Q: What does WC give for Pb3SSeTe in P3m1, #156?
A: The conduction-band effective mass is 0.12 m_0.

Q: What does LAK give for Ba2PbZr3O9 in P4/mmm, #123 (at a pressure of 5 GPa) (remark: doubtful)?
A: The conduction-band effective mass is 0.91 m_0.

Q: What does GGA-PBEsol give for Ga5AlN6 in R3, #146 (-1% [0001] uniaxial strain)?
A: The conduction-band effective mass is 0.20 m_0.

Task: estimate the GGA-PBEsol result for KMgBO3 in P6_3/mmc, #194.
Answer: conduction-band effective mass 0.45 m_0

Task: estimate the GGA-PBEsol result for hexagonal InGaO3 in P63/mmc (at 6 GPa).
Answer: conduction-band effective mass 0.20 m_0

Task: estimate the vdW-DF-C09 result for Pb3ZrTi2O9 in Pmm2, #25 (remark: doubtful).
Answer: conduction-band effective mass 0.86 m_0

Task: estimate the BLYP result for Ruddlesden-Popper Sr2ZrO4 in I4/mmm (-1.5% biaxial strain in the (001) plane) (remark: doubtful).
Answer: conduction-band effective mass 0.54 m_0

Q: What does GGA-PBEsol give for HfTiO4 in Pc, #7 (-1% biaxial strain parallel to (010)) (remark: doubtful)?
A: The conduction-band effective mass is 3.02 m_0.

Task: estimate the RPBE result for Mg3Zn3SSe5 in P3m1.
Answer: conduction-band effective mass 0.18 m_0

Task: estimate the r²SCAN+D3(BJ)-ATM+SOC result for a sheet of CaHBr.
Answer: conduction-band effective mass 0.58 m_0

Q: What does MS2 give for GaAlP2 in P3m1, #156 (-0.75% [11-20] uniaxial strain)?
A: The conduction-band effective mass is 0.37 m_0.

Q: What does GGA-PBE give for Y2GaInN4 in R3m, #160?
A: The conduction-band effective mass is 0.32 m_0.

Q: What does mBJ give for In2GaAlO6 in R3, #146 (+2% [0001] uniaxial strain)?
A: The conduction-band effective mass is 0.32 m_0.

Q: What does DFT-LDA give for BiLiOS in P4/nmm, #129?
A: The conduction-band effective mass is 0.26 m_0.

Task: estimate the LDA (VWN) result for SnSSe in P3m1, #156 (+1.6% biaxial strain parallel to (0001)).
Answer: conduction-band effective mass 0.29 m_0

Q: What does GGA-PBEsol give for Ca3BN2Br3 in R32, #155 (+3% (0001) biaxial strain, out-of-plane dimension fixed)?
A: The conduction-band effective mass is 0.38 m_0.

Q: What does DFT-LDA give for ScAlN2 in R-3m, #166 (+2% biaxial strain parallel to (0001))?
A: The conduction-band effective mass is 0.35 m_0.

Task: estimate the rev-vdW-DF2 result for Ge4SSe3 in Pm, #6 (+1.2% biaxial strain parallel to (001)).
Answer: conduction-band effective mass 0.26 m_0

Q: What does GGA-PBEsol give for Zr3HfO8 in P-4m2, #115?
A: The conduction-band effective mass is 0.82 m_0.

Q: What does DFT-LDA give for AuBr in P42/ncm (+2.4% biaxial strain in the (001) plane, other dimensions held)?
A: The conduction-band effective mass is 0.72 m_0.

Q: What does PW91 give for Y2ScInN4 in I-4m2, #119 (+4.5% biaxial strain parallel to (001))?
A: The conduction-band effective mass is 0.38 m_0.

Task: estimate the SCAN result for Cd3HgZn2Te6 in P3m1 (at 6 GPa).
Answer: conduction-band effective mass 0.07 m_0

Task: estimate the GGA-PBE result for Pb6S3SeTe2 in C2/m, #12 (remark: doubtful).
Answer: conduction-band effective mass 0.15 m_0

Q: What does GGA-PBEsol give for a sheet of GaTe (at the lattice parameters of GaSe)?
A: The conduction-band effective mass is 0.27 m_0.